Compound; Case; Method; Remark; Peak absorption cross section at the oxygen K edge (1st peak out of 2) [Mb]; σ_abs at O K-edge peak 2 of 2 [Mb]
amorphous InGaZnO₄ generated with a cooling rate of 270 K/ps; "O atom (neighbours Ga at 1.87 Å (which has 4 O), Ga at 2.04 Å (5 O), Zn at 2.24 Å (5 O), In at 2.25 Å (6 O), Zn at 2.48 Å (3 O); 3.72 Å from the defect) at an O vacancy (charge 0; the missing O was bonded to 1 In and 2 Zn; nearest metals Zn at 1.4 Å, In at 1.7 Å, Zn at 1.8 Å, In at 3.2 Å and Zn at 3.5 Å), broadened by 1 eV, energy scale aligned to the experimental peak of ZnO"; r²SCAN with half a core hole; "not checked against measurements; a learned potential made the glass; the structure isn't a minimum in HSE06"; 1.23; 1.04